CaCd3Al in I4mm, 2 GPa by r²SCAN -> unit-cell parameter a 4.378 Å, unit cell dimension c 12.08 Å, ρ_calc 5.800 g/cc, average nearest-neighbor distance 2.792 Å, average first-shell bond length around the Cd site 2.795 Å